First-principles data

Q: What does rev-vdW-DF2//r2SCAN+rVV10 give for the etch step (*Si)2(*SiH)SiH + HCl(g) → (*Si)2SiHCl + *SiH2 (HCl breaking the Si-Si dimer bond; doped with As; As in place of a subsurface Si, two bonds from the site) on H/Si(100)-(2×1) with H-Si-Si-H dimers (1.18 nm² cell) (remark: not checked against measurements; a state is metallic, and so sensitive to the k-mesh)?
A: The E_ads of the reactant (negative if bound) is -0.15 eV.

Q: What does HSE06-D3(BJ)//r2SCAN+rVV10 give for the etch step (*Ge)(*GeCl)(*Si)SiCl + Cl(g) → (*Ge)(*Si)SiCl2 + *GeCl• (Cl• breaking the Si-Ge dimer bond, from the Si side) on Si0.5Ge0.5(100)-(2×1), with one Cl on each dimer atom (1.22 nm² cell) (remark: not checked against measurements; one random arrangement of the alloy; without the halogen atom's spin-orbit coupling)?
A: The reactant adsorption energy before reaction (negative means binding) is -0.20 eV and the E(product) − E(separated reactants) is -1.87 eV.

Task: estimate the RPBE//r2SCAN+rVV10 result for the reaction O-H* + SiMe3(NMe2) → O-SiMe3* + HNMe2 (first ligand exchange) on OH/NH-terminated β-Si3N4(0001) (6.0 OH nm⁻², 6.0 NH nm⁻²) (1.50 nm² cell) (remark: not checked against measurements).
Answer: reactant adsorption energy (negative if bound) -0.05 eV, reaction energy after desorption of the gaseous product, relative to the separated reactants -0.47 eV, ΔE_rxn from the separated reactants to the separated products, at the most favourable site found -0.52 eV, energy of the adsorbed products relative to the separated reactants, before desorption -0.76 eV and energy required to desorb the gaseous product 0.29 eV

Task: estimate the HSE06-D3(BJ)//r2SCAN+rVV10 result for the ligand transfer F* + SiCl3(CH3) → Cl* + SiFCl2(CH3), which hands Cl to a top Zn atom (originally bonded to 4 F and 1 O) on fluorinated (10-10)-oriented wurtzite ZnO, fluorine areal density 11.9×10¹⁴ cm⁻² (1.34 nm² cell) (remark: not checked against measurements; the surface is metastable, as it has a lower form).
Answer: reactant adsorption energy before reaction (negative means binding) -0.61 eV, ΔEr from isolated reactants to desorbed products -1.06 eV, ΔE from separated reactants to adsorbed products, prior to desorption -0.99 eV and E_des(product) -0.07 eV

Q: What does RPBE//r2SCAN+rVV10 give for the ligand transfer F* + Hhfac → hfac* + HF, which hands hfac to a top Si atom (originally bonded to 3 O and 1 F) on amorphous SiO2 (4.1 F nm⁻²) (1.45 nm² cell) (remark: not checked against measurements; one patch of a glass that a learned potential made)?
A: The reactant adsorption energy before reaction (negative means binding) is 0.33 eV, the ΔEr from isolated reactants to desorbed products is 1.47 eV, the ΔE from separated reactants to adsorbed products, prior to desorption is 1.43 eV and the E_des(product) is 0.04 eV.

Q: What does rev-vdW-DF2//r2SCAN+rVV10 give for the reaction PH3(g) → PH2* + H* (dissociative adsorption; PH2 goes to the Ge rest atom and H to the Ge adatom) at an adatom and the nearest rest atom (bare Ge and bare Ge) on clean Ge(111)-2×2 with adatoms (1.66 nm² cell) (remark: not checked against measurements)?
A: The reactant adsorption energy (negative if bound) is -0.09 eV and the energy of the product relative to the separated reactants is -0.61 eV.

Q: What does ωB97M-V//r2SCAN+rVV10 give for the ligand transfer F* + AlCl(CH3)2 → CH3* + AlFCl(CH3), which hands CH3 to a top In atom (originally bonded to 3 O and 3 F) on fluorinated In2O3(111) surface of the bixbyite phase at a F coverage of 3.4 nm⁻² (1.78 nm² cell) (remark: not checked against measurements)?
A: The reactant adsorption energy before reaction (negative means binding) is -2.33 eV, the ΔEr from isolated reactants to desorbed products is 0.03 eV, the ΔE from separated reactants to adsorbed products, prior to desorption is -2.99 eV and the E_des(product) is 3.02 eV.

Q: What does rev-vdW-DF2//r2SCAN+rVV10 give for the reaction SiMe3(NMe2) → SiMe3* + NMe2* (dissociative adsorption) on Mo(110), with half a layer of O in threefold hollows (2×1) (1.12 nm² cell) (remark: not checked against measurements)?
A: The reactant adsorption energy (negative if bound) is -0.69 eV, the energy of the product relative to the separated reactants is -1.45 eV and the reaction energy ΔE, separated reactants → product, at the most favorable site found is -1.83 eV.

Q: What does r2SCAN+rVV10 give for the etch step *Al + *OH + HBr(g) → *Al-Br + H2O(g) (HBr turning OH into H2O; once the site has reacted with 1 HBr) on pristine (0001) facet of α-Al2O3 (1.37 nm² cell) (remark: not checked against measurements)?
A: The E_ads of the reactant (negative if bound) is -0.99 eV, the relative energy of the separated products (separated reactants = 0) is 0.68 eV, the reaction energy before product desorption (relative to isolated reactants) is -0.95 eV and the E_des of the gaseous product is 1.62 eV.

Task: estimate the HSE06-D3(BJ)//r2SCAN+rVV10 result for the etch step PF3(g) → F (on 1 Hf) + PF2 (on 1 O) (PF3 breaking its P-F bond) on clean amorphous HfO2 surface (1.19 nm² cell) (remark: not checked against measurements; one patch of a glass that a learned potential made).
Answer: reactant adsorption energy before reaction (negative means binding) -0.81 eV and E(product) − E(separated reactants) -2.11 eV

Task: estimate the HSE06-D3(BJ)//r2SCAN+rVV10 result for the reaction O-H* + HfCl4 → O-HfCl3* + HCl (first ligand exchange) on hydroxylated rutile SnO2(110) at terminal and bridging OH coverages of 4.7 and 4.7 per nm² (1.29 nm² cell) (remark: not checked against measurements; a more strongly bound state lies off this path; sensitive to the slab's thickness).
Answer: reactant adsorption energy (negative if bound) -1.96 eV

Task: estimate the rev-vdW-DF2//r2SCAN+rVV10 result for the reaction O-H* + Zr(NEtMe)4 → O-Zr(NEtMe)3* + HNEtMe (first ligand exchange) on hydroxylated monoclinic ZrO2(001) with 7.5 bridging OH/nm² (1.07 nm² cell) (remark: not checked against measurements).
Answer: reactant adsorption energy (negative if bound) -1.83 eV, reaction energy after desorption of the gaseous product, relative to the separated reactants -1.26 eV, ΔE_rxn from the separated reactants to the separated products, at the most favourable site found -2.34 eV, energy of the adsorbed products relative to the separated reactants, before desorption -2.11 eV and energy required to desorb the gaseous product 0.85 eV

Task: estimate the RPBE//r2SCAN+rVV10 result for the etch step HF(g) → F (on 2 Cu) + H (on 3 Cu) (HF breaking its H-F bond) on bare Cu(110) (1.08 nm² cell) (remark: not checked against measurements).
Answer: reactant adsorption energy before reaction (negative means binding) 0.01 eV and E(product) − E(separated reactants) -0.23 eV

Q: What does rev-vdW-DF2//r2SCAN+rVV10 give for the reaction SiH4(g) + H* → SiH3* + H2(g) (exchange with a surface group; the molecule's Si atom gives one of its own H atoms to the leaving group, and takes the surface's) at a surface N adatom on H-passivated GaN(0001) (2×2) surface with N adatoms (1.05 nm² cell) (remark: not checked against measurements)?
A: The reactant adsorption energy (negative if bound) is -0.21 eV and the reaction energy after desorption of the gaseous product, relative to the separated reactants is -0.49 eV.

Q: What does HSE06-D3(BJ)//r2SCAN+rVV10 give for the ligand transfer Cl* + CF3COOH → CF3COO* + HCl, which hands CF3COO to a top Ni atom (originally bonded to 5 Cl) on (10-14) NiCl2 surface (1.44 nm² cell) (remark: not checked against measurements)?
A: The reactant adsorption energy before reaction (negative means binding) is -0.86 eV, the ΔEr from isolated reactants to desorbed products is 0.59 eV, the ΔE from separated reactants to adsorbed products, prior to desorption is 0.16 eV, the E_des(product) is 0.43 eV and the reaction energy with the surface in its lowest-energy configuration found, separated reactants to separated products is 0.48 eV.

Q: What does r2SCAN+rVV10 give for the ligand transfer F* + SiCl(CH3)3 → Cl* + SiF(CH3)3, which hands Cl to the added Al atom (originally bonded to 5 F) on alpha-AlF3 (01-12) slab with one surplus AlF3 formula unit on the surface (1.92 nm² cell) (remark: not checked against measurements)?
A: The reactant adsorption energy before reaction (negative means binding) is -1.15 eV, the ΔEr from isolated reactants to desorbed products is -0.08 eV, the ΔE from separated reactants to adsorbed products, prior to desorption is -0.76 eV and the E_des(product) is 0.68 eV.

Q: What does rev-vdW-DF2//r2SCAN+rVV10 give for the etch step SF6(g) → 5 F (each on 3 Nb) + SF (on 3 Nb) (SF6 breaking its S-F bond) on clean Nb(110) surface (1.23 nm² cell) (remark: not checked against measurements)?
A: The reactant adsorption energy before reaction (negative means binding) is -0.18 eV and the E(product) − E(separated reactants) is -15.03 eV.

Task: estimate the RPBE//r2SCAN+rVV10 result for the reaction Ge2H6(g) → GeH3* + GeH3* (dissociative adsorption) at the two atoms of one dimer (bare Ge and bare Ge) on Si0.75Ge0.25(001) 2×1 surface with spectator H adatoms away from the reaction site, its in-plane lattice fixed to that of Si (−1.0% strain) (2.36 nm² cell) (remark: not checked against measurements; one random arrangement of the alloy).
Answer: reactant adsorption energy (negative if bound) 0.26 eV and reaction energy ΔE, separated reactants → product, at the most favorable site found -1.27 eV